First-principles data

Q: What does r2SCAN+rVV10 give for SZO in No. 63?
A: The elongation of the equilibrium shape is 1.03, the flatness of the equilibrium shape is 1.047, the share of the equilibrium shape on its main form of face is 21 %, the mean surface energy of the equilibrium shape is 1.51 J/m², the formation energy of a 5 nm particle is -3.479 eV per atom and the sphericity of the equilibrium shape is 0.93.

Task: estimate the BEEF-vdW result for Gd3Al5O12 in Ia-3d.
Answer: volume 11.5 Å³/atom

Q: What does r2SCAN give for a (10-10)-oriented VCrGeC surface in No. 164 (spin-restricted)?
A: The surface energy is 1.64 J/m2.

Q: What does r2SCAN+rVV10 give for the (10-10) surface of In2MoO6 in P321?
A: The surface energy is 1.34 J/m2.

Q: What does r2SCAN give for Ga₃RuBa in Cmcm?
A: The volume is 21.6 Å³/atom.

Q: What does r2SCAN give for Hf$_{2}$ReAg in No. 225?
A: The density is 14.76 g/cm³, the energy above competing phases is 60 meV/atom, the cohesive energy is 5.98 eV/atom and the states at Fermi level is 0.61 per eV per atom.

Q: What does r2SCAN give for a (100)-oriented sulvanite-type copper tantalum telluride surface?
A: The ionization potential is 4.53 eV.

Task: estimate the HSE06 result for Sr7RhRu8F48 in P1.
Answer: calculated band gap 2.36 eV

Task: estimate the r2SCAN+rVV10 result for Cs$_{3}$NbCl$_{8}$ in No. 186.
Answer: bulk modulus 14 GPa

Task: estimate the r2SCAN result for GdTl in No. 123.
Answer: volume 27.4 Å³/atom

Q: What does r2SCAN with spin-orbit coupling give for Mg$_{2}$CdSe$_{3}$ in No. 9?
A: The band gap with spin-orbit coupling in r2SCAN is 2.40 eV.

Q: What does r2SCAN give for the (131) surface of Fe5Pt in Cmmm?
A: The surface energy is 2.35 J/m2.

Task: estimate the r2SCAN+rVV10 result for Sc$_{7}$Ge$_{2}$Te$_{2}$ in No. 44.
Answer: density 4.86 g/cm³, energy above competing phases 41 meV/atom, cohesive energy 4.81 eV/atom and states at Fermi level 0.57 per eV per atom

Q: What does r2SCAN give for HfTaV4 in P4/mmm?
A: The magnetic moment is 0.00 μB/atom.

Task: estimate the r2SCAN result for YTi$_{4}$N$_{6}$ in No. 12.
Answer: formation energy -1.64 eV/atom

Task: estimate the r2SCAN+rVV10 result for a (101)-oriented In$_{5}$As$_{3}$Se$_{3}$ surface in No. 8.
Answer: surface energy 0.64 J/m2

Task: estimate the r2SCAN result for CsCaCo$_{4}$P$_{4}$ in No. 123 (spin-restricted).
Answer: volume 17.4 Å³/atom

Q: What does r2SCAN give for a (011)-oriented Ba$_{3}$HfSn$_{12}$O$_{16}$ surface in No. 6 (remark: perhaps lowered by a distortion)?
A: The surface energy is 0.31 J/m2.

Task: estimate the r2SCAN result for Ti$_{2}$IrGa$_{3}$ in No. 194.
Answer: formation energy -0.65 eV/atom

Q: What does r2SCAN give for a (01-11)-oriented NiCu$_{2}$ surface in No. 164?
A: The work function is 4.89 eV.

Q: What does the study of a defect (r2SCAN, along one configuration coordinate) give for bismuth on the hafnium site in Hf$_{2}$(CN$_{2}$)N$_{2}$ in No. 164?
A: The width of the defect's emission band at half its height, at 300 K is 0.50 eV and the defect's Huang-Rhys factor is 11.7.

Q: What does r2SCAN give for SrAu2Zn4 in P42/mnm?
A: The volume is 18.7 Å³/atom.

Q: What does r2SCAN give for a (102)-oriented Ni$_{13}$Zn$_{3}$ surface in No. 139?
A: The work function is 4.86 eV.

Q: What does HSE06 give for monocalcium aluminate in No. 182?
A: The calculated least direct gap is 5.11 eV.